When B82-Zr2Al (P63/mmc) is calculated with rev-vdW-DF2, the E_form is -0.38 eV atom⁻¹.

We ran r2SCAN meta-GGA on a neutral palladium-on-scandium antisite defect (PdSc) in ScPtPdZn (I-4m2, No. 119) (32 atoms/cell) and found that its mean outward relaxation of the nearest neighbours around the defect is -0.039 Å and its maximum atomic displacement in the host lattice is 0.118 Å.

We ran DFT-LDA on a sheet of NiS2 and found that its E_vac − E_VBM is 5.54 eV.

When Au substituting for Pd in MnFe5PtPd (Amm2) (1 in 4) is calculated with DFT (PBEsol) (remark: doubtful: it relaxed to a cell whose proportions differ from the given one's by over 8%), the mean density of states in a window of roughly ±0.4 eV centred on E_F is 1.008 states/eV per atom, the spin polarisation near the Fermi level is -29.53 %, the total magnetic moment per cell is 69.31 Bohr magnetons and the maximum site-projected spin moment is 3.207 Bohr magnetons.

We ran r2SCAN-L on Zr6RuSi2 (P-62m, No. 189) and found that its mean density of states in a window of roughly ±0.4 eV centred on E_F is 1.035 states/eV per atom.

When a (100) film of V4N3 (~8 Å thick) is calculated with r2SCAN meta-GGA, the work function Φ is 3.41 eV.

We ran DFT (PBEsol) on arsenic substituting for tellurium (AsTe) (2-fold site) in a sheet of GeTe (1/16 substitution) and found that its unit cell dimension a is 4.574 Å, its cell length b is 8.519 Å, its out-of-plane distance between the outermost atoms is 3.571 Å, its average distance from the impurity site to the 2 nearest atoms is 2.466 Å and its relative change in area per atom is -1.632 %.

We ran MACE-MPA-0 (machine-learned potential) on a neutral copper-on-chromium antisite defect (CuCr) in CuInCrS4 (Imma, No. 74) (relative to the pure elements, supercell of 28 atoms) and found that its defect formation energy is 2.34 eV.

When a neutral Ti-on-Sb antisite in TiCu2Sb (P4/mmm) (32-atom cell, from the pure elements) is calculated with HSE06 hybrid DFT (remark: doubtful: it includes the strain energy of another functional's geometry), the defect formation energy is 1.75 eV.

We ran DFT (PBEsol) on the (11-20) surface of BaSrPtGe (R3m) (8.8 Å film) and found that its surface formation energy is 0.65 J/m^2.

When lithium substituting for palladium (LiPd) in Ag2PdSn (P-6m2, No. 187) (1/9 substitution) is calculated with r2SCAN+SOC (remark: doubtful), the mean density of states in a window of roughly ±0.4 eV centred on E_F is 0.428 states/eV per atom.

We ran r2SCAN+D3(BJ) on a (101)-oriented Rh5Zn4Si surface (P4/mmm, No. 123) (t_film = 8.7 Å) and found that its surface formation energy is 2.67 J/m^2.

When Mo2V2S3Se5 (Pm, No. 6) is calculated with r2SCAN meta-GGA (remark: doubtful: a missing or small moment may come from starting with too little spin, or none), the mean density of states in a window of roughly ±0.4 eV centred on E_F is 0.493 states/eV per atom.

We ran WC on zinc-blende MgSe and found that its theoretical E_g is 2.46 eV. In the lab, it shows a band gap of 4.05 eV (zinc blende, 300 K).

We ran HSE06 hybrid DFT on nitrogen substituting for carbon (NC) (site 2 of 2) in HfNb4C3 (P63/mmc, No. 194) (16.7% N doping) and found that its mean density of states in a window of roughly ±0.4 eV centred on E_F is 0.422 states/eV per atom.

We ran r2SCAN+SOC on gold substituting for copper (AuCu) in L12 PdCu3 (Pm-3m, No. 221) (8.33% Au doping) and found that its mean density of states in a window of roughly ±0.4 eV centred on E_F is 0.337 states/eV per atom.